DFT results

Task: estimate the r²SCAN result for the (010) surface plane of orthorhombic Al3AsSb2 (space group Imm2) (d_slab = 19.1 Å).
Answer: mean distance to the nearest neighbour 2.534 Å, distance between the film's outermost nuclei 17.49 Å and shortest distance between two atoms 2.435 Å

Q: What does LDA give for the (11-20) surface plane of rhombohedral CoPt (space group R-3m) (d_slab = 6.6 Å)?
A: The mean distance to the nearest neighbour is 2.475 Å, the distance between the film's outermost nuclei is 5.215 Å and the shortest distance between two atoms is 2.364 Å.

Q: What does LDA give for the (110) surface plane of tetragonal WMoSi4 (space group P4/mmm) (d_slab = 9.0 Å)?
A: The mean distance to the nearest neighbour is 2.513 Å, the distance between the film's outermost nuclei is 6.849 Å and the shortest distance between two atoms is 2.484 Å.

Task: estimate the PBE result for the (10-10) surface plane of trigonal TaMoN2 (space group P-3m1) (d_slab = 7.5 Å).
Answer: mean distance to the nearest neighbour 2.138 Å, distance between the film's outermost nuclei 6.282 Å and shortest distance between two atoms 2.100 Å

Task: estimate the PBEsol result for the (010) surface plane of monoclinic RbAgHfTe3 (space group P21/m) (d_slab = 6.3 Å).
Answer: mean distance to the nearest neighbour 2.870 Å, distance between the film's outermost nuclei 5.659 Å and shortest distance between two atoms 2.666 Å

Task: estimate the PBE result for the (100) surface plane of orthorhombic La4N2Se3 (space group Pnnm) (d_slab = 7.2 Å).
Answer: mean distance to the nearest neighbour 2.566 Å, distance between the film's outermost nuclei 9.000 Å and shortest distance between two atoms 2.283 Å

Q: What does r²SCAN give for the (010) surface plane of orthorhombic Ru3NiPt2Al6 (space group Cmmm) (d_slab = 12.8 Å)?
A: The mean distance to the nearest neighbour is 2.532 Å, the distance between the film's outermost nuclei is 10.65 Å and the shortest distance between two atoms is 2.502 Å.

Q: What does PBEsol give for the (110) surface of Cd2SSe (space group P4/mmm) (5.5 Å film)?
A: The mean distance to the nearest neighbour is 2.656 Å, the distance between the film's outermost nuclei is 3.257 Å and the shortest distance between two atoms is 2.574 Å.

Task: estimate the PBEsol result for the (100) surface plane of monoclinic HfTiGe2Si2 (space group C2) (d_slab = 4.3 Å).
Answer: mean distance to the nearest neighbour 2.536 Å, distance between the film's outermost nuclei 2.900 Å and shortest distance between two atoms 2.497 Å

Q: What does PBEsol give for the (100) surface plane of tetragonal ZrCuSiAs (space group P4/nmm) (d_slab = 3.6 Å)?
A: The mean distance to the nearest neighbour is 2.454 Å, the distance between the film's outermost nuclei is 2.875 Å and the shortest distance between two atoms is 2.357 Å.

Task: estimate the PBEsol result for the (0001) surface of hcp Cu (space group P63/mmc) (4.1 Å film).
Answer: mean distance to the nearest neighbour 2.505 Å, distance between the film's outermost nuclei 2.038 Å and shortest distance between two atoms 2.505 Å

Task: estimate the PBEsol result for the (010) surface plane of orthorhombic TiIrO4 (space group Cmmm) (d_slab = 12.9 Å).
Answer: mean distance to the nearest neighbour 1.933 Å, distance between the film's outermost nuclei 12.21 Å and shortest distance between two atoms 1.808 Å